A substrate-free layer, 0.62 nm thick, parallel to the (010) plane of orthorhombic TiSi2 in Fddd (cell axes a, b, c in order of increasing length, atomic layers: 9, termination: Si on both faces, unrelaxed outermost Si–Ti interlayer spacing: 0.72 Å, temperature: 300 K, transport direction: [10-1]) was studied in PBEsol on rescaled r2SCAN geometries (remark: not checked against measurements), where its ballistic conductance per width (Fermi level shifted by -0.2 eV) equals 2.98 G₀/nm, its ballistic conductance per width (Fermi level shifted by -0.1 eV) equals 3.37 G₀/nm, its ballistic conductance per width (Fermi level shifted by +0.1 eV) equals 4.03 G₀/nm and its ballistic conductance per width (Fermi level shifted by +0.2 eV) equals 3.85 G₀/nm. the electron-induced dipolar dissociation of gaseous Ni(O)H into H⁻ and NiO⁺ was studied in r2SCAN-D4//ωB97X-D3(BJ) (remark: not checked against measurements; a ground state's spin is unsure), where its thermochemical threshold energy at 0 K equals 10.65 eV. Within ωB97M-V//ωB97X-D3(BJ), gaseous PbO2 (name: lead dioxide) is found to have a O 2p share of the extra electron's orbital in the relaxed anion of 89 %, a Pb 6p share of the extra electron's orbital in the relaxed anion of 5 % and a root-mean-square radius of the extra electron's orbital in the relaxed anion of 1.5 Å. Within TASK, an H interstitial near where Al2O3 meets the (0001) face of GaN (z = 3.7 Å into the a-Al2O3 from interface 1, GaN Ga face (0001) against amorphous Al2O3, coordination 1 O (q = +1) and 1 Al (q = -1)) (remark: one site in one model; its depth differs with its charge; the same calculation in HSE06 missed its lab check) is found to have an effective correlation energy U (charge 0) of -4.04 eV. Within HSE06 (relaxed in HSE06) + transition-state theory with r2SCAN prefactors, interstitial H in amorphous In-Zn oxide (In:Zn = 5:1) (174-atom sample no. 7) (remark: a learned potential made the glass; the activation energy is too high, to judge by measurements) is found to have a log10 of the defect's diffusivity in cm²/s (charge +1, at 100 °C) of -16.8, a log10 of the defect's diffusivity in cm²/s (charge +1, at 200 °C) of -13.8, a log10 of the defect's diffusivity in cm²/s (charge +1, at 300 °C) of -11.8 and a log10 of the defect's diffusivity in cm²/s (charge +1, at 400 °C) of -10.4. Within r2SCAN+rVV10, the reaction HCl(g) → HCl(surface, split or whole) on Si0.5Ge0.5(100)-(2×1), with one H on each dimer atom, after adsorbing 2.4 HCl per nm² (1.23 nm² cell) (remark: this method missed its lab check on metals; a rebuilt layer, which a real surface needn't reach; one random arrangement of the alloy) is found to have a mean reaction energy (from zero up to this coverage) of -0.90 eV and a mean reaction energy (from 1.6 per nm² up to this coverage) of -0.74 eV. Within LAK on r2SCAN geometries, an H atom (of a hydroxyl; nearest O at 0.970 and 2.39 Å; its O has In at 2.20 Å (which has 5 O), In at 2.27 Å (6 O), In at 2.42 Å (6 O)) at interstitial H (charge +1; as a hydroxyl; nearest metals In at 2.6 Å, In at 2.7 Å, In at 2.7 Å, Zn at 2.8 Å and Ga at 3.2 Å) in a-In–Ga–Zn–O with cation ratio In:Ga:Zn = 2:1:1 (remark: such values missed their lab check, which had only other elements; a learned potential made the glass) is found to have a quadrupole coupling C_Q of ²H of 0.292 MHz and a field-gradient asymmetry η of 0.04. Within a collision-limit estimate on ωB97M-V//PBE0-D3(BJ), the gas-phase reaction S(OMe)2 → S(OMe) + OMe (remark: not checked against measurements) is found to have a log10 of an upper bound on the high-pressure rate constant in s⁻¹ (200 °C) of -10.1, a log10 of an upper bound on the high-pressure rate constant in s⁻¹ (300 °C) of -5.1 and a log10 of an upper bound on the high-pressure rate constant in s⁻¹ (400 °C) of -1.5.